{"compound": "BaSrTe2O6", "space_group": "Pm, #6", "method": "DFT-HSE06", "remark": "doubtful: it includes the strain energy of another functional's geometry", "energy of mixing ΔE_mix (reference states: BaTeO3 and SrTeO3, both in space group P21/m) [meV per atom]": 7.402}